First-principles data

According to GGA-PBEsol, Cd3ZnS3Te [#156] has an elastic stiffness coefficient c44 of 13.07 GPa, a VRH Poisson's ratio of 0.368, a v_L (polycrystal) of 3.886 km/s, a transverse acoustic velocity v_T in polycrystalline form of 1.778 km/s and a θ_D from the mean sound velocity of 202.9 K. According to r²SCAN, the (1 1 0) ordered Hf1.5Ti0.5Pd surface [#99] (film 4.6 angstroms in thickness) has a surface energy σ of 1.93 J m⁻². At the r²SCAN level, Fe substituting for Ga (site 1 of 4) in Ga6PAs5 [Pmm2] (1 in 24) shows a total spin magnetic moment of the cell of 5 Bohr magnetons and a maximum atom-resolved spin moment of 3.559 Bohr magnetons. At the LDA level, TiNb2Mo [#225] shows a computed band gap of 0.00 eV. At the HSE12s level, a sheet of MnS6F2 [#12] (1L nanosheet) (remark: not the ground state) shows a computed band gap of 2.94 eV. At the GGA-PBEsol level, YPd2Sb [P63/mmc] shows a cell volume per atom of 19.6 Å³ per atom. According to LDA, a (110) film of MgZrZn2 (about 12 Å thick, with Li for the outermost Mg) has a work function φ of 3.76 eV. At the BEEF-vdW level, Sn_Co in Mg2CrCo3S8 [#166] (1 out of 6) (remark: not the ground state; doubtful: it includes the strain energy of another functional's geometry) shows a substitution energy E_sub of 0.16 eV.